Computed values

## amorphous SiO2 with 4.1 F/nm², etch step (*O)2SiF2 + CF3(g) → (*O)SiF2• + *OCF3 (CF3• breaking the Si-O back bond, from the O side; once the site has reacted with 1 HF), at a site where one Si atom starts bonded to F at 1.56, F at 1.57, O at 1.60, O at 1.60 Å, 1.45 nm² cell
transition-state theory on rev-vdW-DF2//r2SCAN+rVV10 results
remark: r2SCAN+rVV10 missed its lab check on barriers; one patch of a glass that a learned potential made; one site of one small amorphous model; semilocal DFT tends to lower or remove radicals' barriers; the surface is metastable, as it has a lower form
log10 of the rate constant of crossing the barrier in s⁻¹ (from the adsorbed state, 25 °C): -42.5
log10 of the rate constant of crossing the barrier in s⁻¹ (from the adsorbed state, 250 °C): -19.2

## InN(0001) with H background coverage around the reaction site, reaction SiH3* + H* → SiH4(g) (recombinative desorption) at two neighbouring top atoms (In-SiH3 and In-H), H on three top atoms in four, 1.30 nm² cell
transition-state theory on RPBE//r2SCAN+rVV10 results
remark: r2SCAN+rVV10 missed its lab check on barriers; its electronic state is in doubt
log10 of the rate constant of crossing the barrier in s⁻¹ (400 °C): 3.6
log10 of the rate constant of crossing the barrier in s⁻¹ (550 °C): 5.2
log10 of the rate constant of crossing the barrier in s⁻¹ (700 °C): 6.3

## Ge(100)-(2×1), with one OH and one H on each dimer, and every OH on the same side of the row, etch step (*Ge)2(*GeH)Ge(OH) + HBr(g) → (*Ge)2(*GeH)GeBr + H2O(g) (HBr replacing OH), at the Ge that starts bonded to O at 1.80, Ge at 2.44, Ge at 2.45 and Ge at 2.52 Å, whose 1.80 Å bond breaks, 1.28 nm² cell
transition-state theory on HSE06-D3(BJ)//r2SCAN+rVV10 with a CCSD(T) cluster correction results
remark: r2SCAN+rVV10 missed its lab check on barriers; a higher saddle may lie on the way; a proton is already shared or passed in the adsorbed state; the saddle covers only a later part of the step
log10 of the rate constant of crossing the barrier in s⁻¹ (from the adsorbed state, 25 °C): 8.1
log10 of the rate constant of crossing the barrier in s⁻¹ (from the adsorbed state, 250 °C): 10.2
log10 of the rate constant of crossing the barrier in s⁻¹ (from the adsorbed state, 600 °C): 11.3

## amorphous Si3N4 slab bearing 4.3 NH2 and 4.3 NH per square nanometer of surface, etch step (*N)2SiF2 + HF(g) → (*N)SiF3 + *NH (HF breaking the Si-N back bond; once the site has reacted with 1 HF), at the Si that starts bonded to F at 1.59, F at 1.61, N at 1.73 and N at 1.75 Å, whose 1.73 Å bond breaks, 1.16 nm² cell
transition-state theory on HSE06-D3(BJ)//r2SCAN+rVV10 results
remark: r2SCAN+rVV10 missed its lab check on barriers; a proton is already shared or passed in the adsorbed state; its edge-sharing tetrahedra may be unusually reactive; one patch of a glass that a learned potential made; one site of one small amorphous model; the surface is metastable, as it has a lower form
log10 of the rate constant of crossing the barrier in s⁻¹ (from the adsorbed state, 25 °C): -13.6
log10 of the rate constant of crossing the barrier in s⁻¹ (from the adsorbed state, 250 °C): -2.1
log10 of the rate constant of crossing the barrier in s⁻¹ (from the adsorbed state, 600 °C): 4.0

## Ru(10-10) with 1.1 F/nm² on the terrace, etch step *RuO2F + *F → RuO2F2(g) (the Ru is an adatom, and takes F from the terrace), 0.92 nm² cell
transition-state theory on rev-vdW-DF2//r2SCAN+rVV10 results
remark: not checked against measurements; a higher saddle may lie on the way; its electronic state is in doubt; r2SCAN+rVV10's magnetism here may be an artefact; the initial surface has a lower form; the products lie above the transition state
log10 of the rate constant of crossing the barrier in s⁻¹ (25 °C): -9.6
log10 of the rate constant of crossing the barrier in s⁻¹ (250 °C): -0.1
log10 of the rate constant of crossing the barrier in s⁻¹ (600 °C): 4.9

## (NH2 + H)/Si(100)-(2×1) (one pair on each dimer, every NH2 on the same side of the row), etch step (*Si)2(*SiH)Si(NH2) + HF(g) + HF(g) → (*Si)2SiF(NH2) + *SiH2 + HF(g) (HF breaking the Si-Si dimer bond, with a second HF as the proton's relay), 1.18 nm² cell
transition-state theory on HSE06-D3(BJ)//r2SCAN+rVV10 results
remark: r2SCAN+rVV10 missed its lab check on barriers; a higher saddle may lie on the way; the relay never takes the proton
log10 of the rate constant of crossing the barrier in s⁻¹ (from the adsorbed state, 25 °C): -18.7
log10 of the rate constant of crossing the barrier in s⁻¹ (from the adsorbed state, 250 °C): -4.4
log10 of the rate constant of crossing the barrier in s⁻¹ (from the adsorbed state, 600 °C): 3.4

## otherwise adsorbate-free Ge(001)-(2×1), reaction SiH3* → SiH2* + H* (decomposition of an adsorbed fragment; the group's H moves to a surface Ge atom that is three or more bonds from its site, and its Si atom bonds to a surface Ge atom that is two bonds from its site) at the two atoms of one dimer (Ge-SiH3 and Sn-H), 2.56 nm² cell
transition-state theory on RPBE//r2SCAN+rVV10 results
remark: r2SCAN+rVV10 missed its lab check on barriers; a bare dimer is flat rather than buckled in some state; a spin crossing wasn't calculated; a structure isn't fully relaxed
log10 of the rate constant of crossing the barrier in s⁻¹ (300 °C): 0.7
log10 of the rate constant of crossing the barrier in s⁻¹ (400 °C): 2.5
log10 of the rate constant of crossing the barrier in s⁻¹ (500 °C): 3.8

## (010)-oriented β-Ga2O3 with a hydroxylated surface, 5.8 terminal and 5.8 bridge-bonded OH per nm², reaction O-H* + O-GaCl2* → (O)2GaCl* + HCl (later ligand exchange; following O-H* + GaCl3 → O-GaCl2* + HCl; the grafted Ga is bonded to one O and two OH of the surface), 1.37 nm² cell
transition-state theory on HSE06-D3(BJ)//r2SCAN+rVV10 results
remark: r2SCAN+rVV10 missed its lab check on barriers; a lower path may exist; the products lie above the transition state; the saddle may be that of another motion
log10 of the rate constant of crossing the barrier in s⁻¹ (100 °C): -5.0
log10 of the rate constant of crossing the barrier in s⁻¹ (200 °C): -1.1
log10 of the rate constant of crossing the barrier in s⁻¹ (300 °C): 1.5
log10 of the rate constant of crossing the barrier in s⁻¹ (400 °C): 3.3

## bare InAs(111)B-(2×2), reaction PH2C(CH3)3(g) → PHC(CH3)3* + H* (dissociative adsorption) at two atoms of one trimer (bare As and bare As), 1.92 nm² cell
transition-state theory on HSE06-D3(BJ)//r2SCAN+rVV10 results
remark: r2SCAN+rVV10 missed its lab check on barriers; a lower path may exist
log10 of the rate constant of crossing the barrier in s⁻¹ (from the adsorbed state, 400 °C): 2.5
log10 of the rate constant of crossing the barrier in s⁻¹ (from the adsorbed state, 550 °C): 4.5
log10 of the rate constant of crossing the barrier in s⁻¹ (from the adsorbed state, 700 °C): 5.8

## bare Pt(111), reaction AlCl3 → AlCl2* + Cl* (dissociative adsorption), 1.07 nm² cell
transition-state theory on rev-vdW-DF2//r2SCAN+rVV10 results
remark: r2SCAN+rVV10 missed its lab check on barriers; its electronic state is in doubt
log10 of the rate constant of crossing the barrier in s⁻¹ (from the adsorbed state, 100 °C): 8.4
log10 of the rate constant of crossing the barrier in s⁻¹ (from the adsorbed state, 200 °C): 9.3
log10 of the rate constant of crossing the barrier in s⁻¹ (from the adsorbed state, 300 °C): 10.0
log10 of the rate constant of crossing the barrier in s⁻¹ (from the adsorbed state, 400 °C): 10.4

## GaN(0001) with three quarters of the topmost Ga atoms bearing OH and the remaining quarter bearing H2O, reaction O-H* + Si2Cl6 → O-Si(SiCl3)Cl2* + HCl (first ligand exchange; SiCl3 = trichlorosilyl), 1.05 nm² cell
transition-state theory on HSE06-D3(BJ)//r2SCAN+rVV10 results
remark: r2SCAN+rVV10 missed its lab check on barriers; a more strongly bound state lies off this path; other bonds change too; the polar slab has an unscreened field
log10 of the rate constant of crossing the barrier in s⁻¹ (from the adsorbed state, 100 °C): 4.7
log10 of the rate constant of crossing the barrier in s⁻¹ (from the adsorbed state, 200 °C): 6.8
log10 of the rate constant of crossing the barrier in s⁻¹ (from the adsorbed state, 300 °C): 8.1
log10 of the rate constant of crossing the barrier in s⁻¹ (from the adsorbed state, 400 °C): 9.1

## TiN(111), with a full layer of O in the places of the next N, and H on one O in three, reaction O-H* + InMe3 → O-InMe2* + CH4 (first ligand exchange), 0.93 nm² cell
transition-state theory on rev-vdW-DF2//r2SCAN+rVV10 results
remark: r2SCAN+rVV10 missed its lab check on barriers
log10 of the rate constant of crossing the barrier in s⁻¹ (from the adsorbed state, 100 °C): 11.0
log10 of the rate constant of crossing the barrier in s⁻¹ (from the adsorbed state, 200 °C): 11.5
log10 of the rate constant of crossing the barrier in s⁻¹ (from the adsorbed state, 300 °C): 11.8
log10 of the rate constant of crossing the barrier in s⁻¹ (from the adsorbed state, 400 °C): 12.0

## hydroxylated α-Al2O3(0001), with 15.3 bridging OH per nm², reaction O-H* + Zr(OMe)4 → O-Zr(OMe)3* + MeOH (first ligand exchange), 1.37 nm² cell
transition-state theory on rev-vdW-DF2//r2SCAN+rVV10 results
remark: r2SCAN+rVV10 missed its lab check on barriers; the products lie above the transition state
log10 of the rate constant of crossing the barrier in s⁻¹ (from the adsorbed state, 100 °C): 9.8
log10 of the rate constant of crossing the barrier in s⁻¹ (from the adsorbed state, 200 °C): 10.5
log10 of the rate constant of crossing the barrier in s⁻¹ (from the adsorbed state, 300 °C): 10.9
log10 of the rate constant of crossing the barrier in s⁻¹ (from the adsorbed state, 400 °C): 11.2

## LaF3(0001), ligand transfer F* + MoO2Cl2 → Cl* + MoO2FCl, which hands Cl to a top La atom (originally bonded to 9 F), 1.33 nm² cell
transition-state theory on r2SCAN+rVV10 results
remark: this method missed its lab check on barriers; a higher saddle may lie on the way; a lower path may exist; the products lie above the transition state
log10 of the rate constant of crossing the barrier in s⁻¹ (from the adsorbed state, 150 °C): 10.0
log10 of the rate constant of crossing the barrier in s⁻¹ (from the adsorbed state, 250 °C): 10.4
log10 of the rate constant of crossing the barrier in s⁻¹ (from the adsorbed state, 350 °C): 10.8

## fluorinated ZnO(10-10) in the wurtzite structure, 11.9×10¹⁴ F/cm², ligand transfer F* + Htfac → tfac* + HF (tfac = trifluoroacetylacetonate), which hands tfac to a top Zn atom (originally bonded to 4 F and 1 O), 1.34 nm² cell
transition-state theory on r2SCAN+rVV10 results
remark: this method missed its lab check on barriers; a higher saddle may lie on the way; the barrier may be largely the molecule's release from another site; the products lie above the transition state; the surface is metastable, as it has a lower form
log10 of the rate constant of crossing the barrier in s⁻¹ (from the adsorbed state, 150 °C): 6.8
log10 of the rate constant of crossing the barrier in s⁻¹ (from the adsorbed state, 250 °C): 7.8
log10 of the rate constant of crossing the barrier in s⁻¹ (from the adsorbed state, 350 °C): 8.5

## hydroxylated anatase TiO2(001) with 4.7 terminal OH/nm², reaction O-TiF3* + H2O → O-TiF2(OH)* + HF (co-reactant's ligand exchange; following O-H* + TiF4 → O-TiF3* + HF; the grafted Ti is bonded to one O and one OH of the surface), 1.28 nm² cell
transition-state theory on HSE06-D3(BJ)//r2SCAN+rVV10 results
remark: r2SCAN+rVV10 missed its lab check on barriers; the products lie above the transition state
log10 of the rate constant of crossing the barrier in s⁻¹ (from the adsorbed state, 300 °C): 5.6
log10 of the rate constant of crossing the barrier in s⁻¹ (from the adsorbed state, 400 °C): 6.6

## fluorinated In2O3(111) surface of the bixbyite phase at a F coverage of 3.4 nm⁻², ligand transfer F* + SiCl4 → Cl* + SiFCl3, which hands Cl to a top In atom (originally bonded to 3 O and 3 F), 1.78 nm² cell
transition-state theory on HSE06-D3(BJ)//r2SCAN+rVV10 results
remark: r2SCAN+rVV10 missed its lab check on barriers; the reagent may bind far more strongly at the surface's O
log10 of the rate constant of crossing the barrier in s⁻¹ (from the adsorbed state, 150 °C): 2.9
log10 of the rate constant of crossing the barrier in s⁻¹ (from the adsorbed state, 250 °C): 4.5
log10 of the rate constant of crossing the barrier in s⁻¹ (from the adsorbed state, 350 °C): 5.7

## RuAl(110) with 1.0 Cl per nm² on its terrace, etch step *RuCl2 + *Cl → RuCl3(g) (the Ru is an adatom, and takes Cl from the terrace), 1.00 nm² cell
transition-state theory on rev-vdW-DF2//r2SCAN+rVV10 results
remark: not checked against measurements; its electronic state is in doubt; r2SCAN+rVV10's magnetism here may be an artefact; the products lie above the transition state
log10 of the rate constant of crossing the barrier in s⁻¹ (25 °C): 0.6
log10 of the rate constant of crossing the barrier in s⁻¹ (250 °C): 5.9
log10 of the rate constant of crossing the barrier in s⁻¹ (600 °C): 8.8

## α-AlF3(01-12) plus one AlF3 unit, ligand transfer F* + Hhfac → hfac* + HF, which hands hfac to the added Al atom (originally bonded to 5 F), 1.92 nm² cell
transition-state theory on ωB97M-V//r2SCAN+rVV10 results
remark: r2SCAN+rVV10 missed its lab check on barriers; a higher saddle may lie on the way; a lower path may exist; the barrier may be largely the molecule's release from another site; the products lie above the transition state
log10 of the rate constant of crossing the barrier in s⁻¹ (from the adsorbed state, 150 °C): -11.4
log10 of the rate constant of crossing the barrier in s⁻¹ (from the adsorbed state, 250 °C): -6.8
log10 of the rate constant of crossing the barrier in s⁻¹ (from the adsorbed state, 350 °C): -3.7

## GaP (001) (clean, 2x4 mixed-dimer reconstruction), reaction Ga(C2H5)3(g) → Ga(C2H5)2* + C2H5* (dissociative adsorption; Ga(C2H5)2 goes to the P atom and C2H5 to the Ga atom) at the two atoms of one dimer (bare Ga and bare P), 2.36 nm² cell
transition-state theory on rev-vdW-DF2//r2SCAN+rVV10 results
remark: r2SCAN+rVV10 missed its lab check on barriers
log10 of the rate constant of crossing the barrier in s⁻¹ (from the adsorbed state, 400 °C): 10.0
log10 of the rate constant of crossing the barrier in s⁻¹ (from the adsorbed state, 550 °C): 10.6
log10 of the rate constant of crossing the barrier in s⁻¹ (from the adsorbed state, 700 °C): 11.0

## RuO2(110) surface, no adsorbates or surface termination groups, reaction N2H4 → NHNH2* + H* (dissociative adsorption), 1.18 nm² cell
transition-state theory on RPBE//r2SCAN+rVV10 results
remark: r2SCAN+rVV10 missed its lab check on barriers; its electronic state is in doubt; r2SCAN+rVV10's magnetism here may be an artefact
log10 of the rate constant of crossing the barrier in s⁻¹ (from the adsorbed state, 100 °C): 9.3
log10 of the rate constant of crossing the barrier in s⁻¹ (from the adsorbed state, 200 °C): 10.0
log10 of the rate constant of crossing the barrier in s⁻¹ (from the adsorbed state, 300 °C): 10.5
log10 of the rate constant of crossing the barrier in s⁻¹ (from the adsorbed state, 400 °C): 10.8

## H-covered (0001) surface of AlN, reaction InCH3(g) + H* → InH(CH3)* (insertion in a surface bond) at a surface Al atom, H on three top atoms in four, 1.00 nm² cell
transition-state theory on r2SCAN+rVV10 results
remark: not checked against measurements; a lower path may exist
log10 of the rate constant of crossing the barrier in s⁻¹ (from the adsorbed state, 1100 °C): 6.7
log10 of the rate constant of crossing the barrier in s⁻¹ (from the adsorbed state, 1350 °C): 7.7
log10 of the rate constant of crossing the barrier in s⁻¹ (from the adsorbed state, 1600 °C): 8.4

## Si0.5Ge0.5(100) with dimer Si sites terminated by OH and dimer Ge sites by H, in a side-to-side alternating pattern along the row, reaction O-H* + SiH3(NiPr2) → O-SiH3* + HNiPr2 (first ligand exchange), 1.22 nm² cell
transition-state theory on HSE06-D3(BJ)//r2SCAN+rVV10 results
remark: r2SCAN+rVV10 missed its lab check on barriers; one random arrangement of the alloy
log10 of the rate constant of crossing the barrier in s⁻¹ (from the adsorbed state, 100 °C): 6.5
log10 of the rate constant of crossing the barrier in s⁻¹ (from the adsorbed state, 200 °C): 7.7
log10 of the rate constant of crossing the barrier in s⁻¹ (from the adsorbed state, 300 °C): 8.4
log10 of the rate constant of crossing the barrier in s⁻¹ (from the adsorbed state, 400 °C): 9.0

## clean Co(0001), reaction WF4* → WF3* + F* (further dissociation; following WF6 → WF5* + F* and then WF5* → WF4* + F*; the grafted W is bonded to five Co of the surface), 0.84 nm² cell
transition-state theory on r2SCAN+rVV10 results
remark: not checked against measurements; a higher saddle may lie on the way
log10 of the rate constant of crossing the barrier in s⁻¹ (100 °C): -7.1
log10 of the rate constant of crossing the barrier in s⁻¹ (200 °C): -2.7
log10 of the rate constant of crossing the barrier in s⁻¹ (300 °C): 0.1
log10 of the rate constant of crossing the barrier in s⁻¹ (400 °C): 2.1